Crystal & Case & Method & Remark & ΔE_rxn for the ligand-uptake step [eV] \\
\hline
α-AlF₃(011̄2) with one extra AlF₃ formula unit & reaction AlCl* + F* + SiCl4(g) → AlCl2* + SiFCl3(g) at the added Al atom (originally bonded to 5 F), simulation cell with a 1.92 nm² cross-section parallel to the surface & rev-vdW-DF2//r2SCAN+rVV10 & not checked against measurements; a state may be metastable & -0.08 \\
pristine amorphous HfO₂ surface & reaction Hf* + Hacac(g) → Hf(acac)* + H* (on O) at a top Hf atom (originally bonded to 5 O), simulation cell with a 1.19 nm² cross-section parallel to the surface & r2SCAN+rVV10 & not checked against measurements; one patch of a glass that a learned potential made & -3.21 \\
fluorinated α-Al₂O₃ (0001) surface with an F coverage of 15.3 nm⁻² & reaction Al* + CH3CN(g) → Al(CH3CN)* at a top Al atom (originally bonded to 3 O and 3 F), simulation cell with a 1.37 nm² cross-section parallel to the surface & HSE06-D3(BJ)//r2SCAN+rVV10 & not checked against measurements; a state may be metastable & 1.10 \\
β-ZrF4(100) with one added ZrF4 unit & reaction Zr(CH3)2* + F* + CH4(g) → Zr(CH3)3* + HF(g) at the added Zr atom (originally bonded to 6 F), 1.54 nm² cell & RPBE//r2SCAN+rVV10 & not checked against measurements & 1.50 \\
HfF₄ in amorphous form & reaction Hf(CH3)* + F* + Al(CH3)3(g) → Hf(CH3)2* + AlF(CH3)2(g) at a top Hf atom (originally bonded to 6 F), simulation cell with a 1.39 nm² cross-section parallel to the surface & RPBE//r2SCAN+rVV10 & not checked against measurements; one site of one small amorphous model & 0.20 \\
fluorinated (1̄11) surface of monoclinic HfO₂ with 18.3 F atoms per nm² & reaction Hf(hfac)2* + F* + Hhfac(g) → Hf(hfac)3* + HF(g) at a top Hf atom (originally bonded to already come out onto the surface, 6.3 Å from its site, and has 6 F), rebuilt surface geometry, in-plane cell area 1.31 nm² & HSE06-D3(BJ)//r2SCAN+rVV10 & not checked against measurements; crowded by its periodic images; the surface has many rebuilt forms, and lower ones may exist; the surface is metastable, as it has a lower form & 0.69 \\
β-ZrF4(-111) & reaction Zr(HCOO)* + F* + HCOOH(g) → Zr(HCOO)2* + HF(g) at a top Zr atom (originally bonded to 6 F), 1.80 nm² cell & HSE06-D3(BJ)//r2SCAN+rVV10 & not checked against measurements & 0.08 \\